{"formula": "TaB2", "sg": "P-3m1, No. 164", "xc": "r2SCAN", "lattice constant a [Å]": 3.087, "lattice constant c [Å]": 3.313}
{"formula": "Hf3Ru2Pd", "sg": "P4/mmm, No. 123", "xc": "r2SCAN", "lattice constant a [Å]": 3.208, "lattice constant c [Å]": 10.08, "density [g/cm³]": 13.51, "mean distance to the nearest neighbour [Å]": 2.805, "shortest distance between two atoms [Å]": 2.786}